Calculated properties

We ran SevenNet-0 (machine-learned potential) on tetragonal Ba2TaO4 in I4/mmm, no. 139 (at 6 GPa) and found that its volume is 15.7 Å³ per atom. We ran r2SCAN on In2NAs in R3m and found that its density of states within about 0.2 eV of the Fermi level is 0.160 states/eV per atom and its mean Fermi velocity is 3.675 10⁵ m/s. We ran MACE-MPA-0 (machine-learned potential) on tetragonal Y2ScInN4 in P4/mmm, no. 123 and found that its formation energy is -1.23 eV per atom. When orthorhombic MgSiO3 in Ibam, no. 72 is calculated with HSE06, the calculated band gap is 6.15 eV. In experiments on MgSiO3 (enstatite, Pbca), the band gap is 8.8 eV (300 K, normal-incidence specular reflectance). We ran PBEsol on monoclinic MgZn2CdTe2Se2 in Pm, no. 6 and found that its hole mass (harmonic mean over directions) is 0.206 m_e, its shear modulus (Hill average) is 18.50 GPa, its Young's modulus (Hill average) is 49.24 GPa, its highest zone-centre vibration of the computed cell is 265.9 cm⁻¹, its Poisson's ratio (Hill average) is 0.331 and its longitudinal speed of sound in a polycrystal is 3.780 km/s. When rhombohedral MoS2 (+1% uniaxial strain along [1-100]) is calculated with PBE0, the calculated smallest direct gap is 2.964 eV. When tetragonal NiCoS2 in P-4m2, no. 115 (+1% uniaxial strain along [100]) is calculated with mBEEF, the density of states within about 0.4 eV of the Fermi level is 0.673 states/eV per atom, the spin polarisation near the Fermi level is 7.72 % and the largest spin moment on one atom is 1.961 μB. We ran HSEsol on cubic ZrSi7 in Fm-3m, no. 225 and found that its volume is 14.8 Å³ per atom. When tetragonal BeZn2 in I4/mmm, no. 139 is calculated with LAK, the volume is 12.8 Å³ per atom. When tetragonal BaSr2In in I4/mmm, no. 139 is calculated with PBEsol (remark: without LO-TO splitting), the highest zone-center phonon is 107 cm⁻¹. We ran PET-OMat-S (machine-learned potential) on tetragonal Zr2AuGa in I4/mmm, no. 139 and found that its bulk modulus is 117 GPa. We ran r2SCAN on monoclinic InAl4Sb2P3 in Cm, no. 8 and found that its mean distance from Sb to its 4 nearest neighbours is 2.654 Å and its mean distance from P to its 4 nearest neighbours is 2.447 Å.